PBEsol run on GaAl3N3As in P3m1, -2.4% biaxial strain in the (0001) plane (remark: doubtful) finished: strain energy per atom = 10.30 meV per atom
PBEsol run on cubic Pb2AlNbO6 in No. 225 finished: calculated direct band gap = 2.609 eV